Computed values

Task: estimate the PBE0-D3(BJ) result for gaseous FeCp2.
Answer: interatomic distance between the central iron atom and the carbon atom of the ligand 2.038 angstrom, IAO net atomic charge on the central iron atom 0.79 e and net Bader charge on the Fe center 0.78 e

Task: estimate the HSE06 (relaxed in HSE06) result for O-site N in amorphous In-Zn mixed oxide ([In]:[Zn] = 2:1) (O site with d(O–Zn) = 1.90 Å and d(O–In) = 2.05, 2.08 Å in the defect-free cell) (remark: a learned potential made the glass; not checked against measurements, and a related check on crystals missed; one site in one model).
Answer: donor level (+/0) below Ec 0.25 eV and donor level (+/0) above Ev 1.76 eV

Q: What does r²SCAN+rVV10 give for Al–Ce co-doped polar o-phase Hf0.5Zr0.5O2 (Pca2_1) with Al on 6.25% and Ce on 3.12% of cation sites, compensated by vacancies on 1.56% of O sites (at zero stress, one Zr15Hf14Al2CeO63 SQS realization, spatially uniform switching, roles of polar and spacer layers exchanged) (remark: not checked against measurements)?
A: The polarization reversal barrier is 45.3 meV per formula unit, the relative energy of the reversed state (initial state = 0, dopants not redistributed) is 16.3 meV per formula unit and the switched charge density along c divided by two (Ps) is 46.7 μC/cm2.

Task: estimate the HSE06 result for the Cu_Y defect in C-type Y2O3 (8a site, CN = 6 (O), d_avg = 2.28 Å) (remark: less sure for a partly filled d or f shell; a charge may not be stable; the host's gap may be too narrow; this method missed its lab check).
Answer: donor level (+/0) above Ev 0.51 eV and donor level (+/0) below Ec 5.14 eV

Q: What does r²SCAN+rVV10 give for the reaction H* + H* → H2(g) (recombinative desorption) at two neighbouring rebonded atoms at a step's foot (Si-H and Si-H) on stepped Si(001)-(2×1) (rebonded SB steps, otherwise clean) (A = 4.73 nm² per surface cell) (remark: not checked against measurements; a structure isn't fully relaxed; other bonds change too; the steps were kept buckled, though a level form with spins is lower in some methods)?
A: The ΔE_rxn (separated products) is 2.30 eV.

Task: estimate the HSE06 result for F on O's site next to a vacancy of O in monoclinic HfO2 (P21/c) (on the O site with 3 Hf neighbours at a mean 2.08 Å and the O site with 3 Hf neighbours at a mean 2.08 Å, net spin 1 μB at charge +2 and 0 μB at charge +1, in a metastable form at charge +1) (remark: the pair isn't bound at some charges).
Answer: ΔQ in the one-dimensional configuration coordinate diagram (+2/+1) 3.43 amu^½ Å and largest atom displacement on changing charge state, +2/+1 0.17 angstrom

Task: estimate the transition-state theory on CCSD(T)//PBE0-D3(BJ) result for the gas-phase reaction ZrCp2Cl2 + NH3 → ZrCpCl2(NH2) + CpH (remark: not checked against measurements; the barrier from the reactants' complex may be much higher).
Answer: log10 of the pseudo-first-order rate coefficient (s⁻¹) at 200 °C under 100 Pa of the co-reactant -13.8, log10 of the pseudo-first-order rate coefficient (s⁻¹) at 300 °C under 100 Pa of the co-reactant -10.9 and log10 of the pseudo-first-order rate coefficient (s⁻¹) at 400 °C under 100 Pa of the co-reactant -8.9

Task: estimate the HSE06 at r²SCAN's lattice result for the H_i defect in wurtzite GaN (P63mc, No. 186) (charge +1, C3v symmetry, local vibrational mode: the highest of 2, mainly a stretch of N-H).
Answer: harmonic wavenumber 3652 cm-1